DFT results

compound & space group & method & heat of formation [eV atom⁻¹] \\
\hline
hexagonal NaCu₅S₃ & P6₃22 & DFT-r2SCAN & -0.46 \\
Li5Ta24Se49 & P3m1 & r2SCAN+rVV10 & -0.98 \\
hexagonal LaAl₃C₃ & P6₃/mmc & DFT-r2SCAN & -0.26 \\
tetragonal YZrBi & I4/mmm & r2SCAN+rVV10 & -0.71 \\
hexagonal La₃WO₆Cl₃ & P6₃/m & DFT-r2SCAN & -3.22 \\
SnSi2O6 & C2/c & DFT-r2SCAN & -2.58 \\
orthorhombic TlAuS₂ & Pmmm & DFT-HSE06 & -0.17 \\
pyrochlore Tl₂Rh₂O₇ & - & SCAN & -0.90 \\